In3Se2S (space group C2/m), I substituting for S, 1 in 6 by HSE06+D3(BJ) -> theoretical widest band gap in the vicinity of the Fermi level 1.047 eV, theoretical HOMO-LUMO gap 0.000 eV
HfZrV2Se8 (space group C2/m), sheet, 1 layer by PBEsol+DMFT -> maximum PM-phase persistent d-shell moment 1.098 μB, maximum instantaneous local moment of a d shell 2.014 μB, mass enhancement m*/m 1.967
LiLaC₂N₄ (space group P2₁/m, No. 11), point defect Cd_Li, 1/4 substitution by DFT (LDA) (remark: doubtful: it includes the strain energy of another functional's geometry) -> substitution energy E_sub 4.3 eV
LaZnGa₃ (space group P1̄, No. 2), neutral point defect Vac_Ga (5-fold site), supercell of 30 atoms by r2SCAN+SOC -> N(E) within ~0.4 eV of E_F 0.336 states/eV per atom
Y2PtIn (space group P4/mmm), (110) surface, 12.5 Å film by PET-OMat-S (machine-learned potential) -> specific surface energy 0.9 J/m²
orthorhombic YVO₃, point defect Ba_Y, 12.5% Ba-doped by r2SCAN+rVV10 -> total magnetization of the cell 15 μB, highest spin magnetic moment among all atomic sites 1.442 μB
magnesium boronitride (Mg₃BN₃) (space group P4/mmm, No. 123) by v2-sregTM -> theoretical widest band gap in the vicinity of the Fermi level 0.334 eV, theoretical HOMO-LUMO gap 0.334 eV
Rb₂PoBr₆ (space group I4/m, No. 87), point defect Se_Br (3-fold site), 1/24 substitution by hybrid DFT (HSE06) -> theoretical widest band gap in the vicinity of the Fermi level 1.738 eV, theoretical HOMO-LUMO gap 1.738 eV, total magnetization of the cell 1 μB, highest spin magnetic moment among all atomic sites 0.679 μB